Simulation summary

Q: What does r2SCAN+rVV10 give for defect chalcopyrite zinc gallium selenide?
A: The E_f is -0.76 eV atom⁻¹.

Task: estimate the PBEsol result for HfO2: monoclinic HfO2 with 1 Al and 1 N added, and 1 Hf and 2 O removed, in charge state −2, structure 90aa50.
Answer: energy relative to the initial configuration -0.07 eV

Task: estimate the r²SCAN result for BaO₆PbTi₂ (Pmm2).
Answer: ρ 6.86 g/cm^3, energy relative to competing phases 5 meV atom⁻¹ and cohesive energy per atom 6.08 eV atom⁻¹

Q: What does RPBE give for Cu(111) at +1% strain, 300 °C, 500 Pa?
A: The lowest exchange energy Eex with the second layer is 0.00 eV and the Ea(O + H) is 1.06 eV.